DFT results

When ZrCu3NaTeSeS2 [Cm, #8] is calculated with HSE06, the ΔH_f is -0.9 eV atom⁻¹.
When Al2PAs [Pca21] is calculated with PBEsol, the longitudinal wave velocity of the polycrystalline aggregate is 6.436 km s⁻¹, the polycrystalline transverse sound velocity is 3.687 km s⁻¹ and the Debye temperature from elastic wave velocities is 451.4 K.
When the (110) face of CuLa3 [P4/mmm, #123] (t_film = 5.1 Å) is calculated with HSE06, the computed band-gap energy is 0.0 eV.
When a Pb substitutional on Bi (site 3 of 3) in Bi3ScSb2Te9 [P3m1, #156] (1 out of 9) is calculated with LDA (remark: doubtful: it includes the strain energy of another functional's geometry), the ΔE_sub is -0.1 eV.
When a S substitutional on O in BiLa3O [R-3m, #166] (1 out of 9) is calculated with r2SCAN, the DOS near E_F (about ±0.4 eV) is 1.036 states/eV per atom.
When ordered SnSe0.75S0.25Te [Cm, #8] is calculated with r2SCAN+rVV10, the average volume per atom is 29 A^3/atom.
We ran r2SCAN on the (110) face of AlNiPdRh [F-43m, #216] (t_film = 4.2 Å) and found that its magnetic moment per atom is 0.4 μ_B/atom.
We ran r2SCAN on Ga3RhSc2 [P6_3/mmc, #194] and found that its a-axis lattice constant is 5.255 Å and its c lattice constant is 8.341 Å.